## a-Si₂C₃ (2.815 g/cm3)
r²SCAN+rVV10 results
remark: a learned potential made the glass; this method failed its lab check; its conductivities tend to be low
Allen–Feldman thermal conductivity κAF at 300 K: 1.36 W m-1 K-1
coefficient of thermal diffusivity at 300 K: 0.636 mm²/s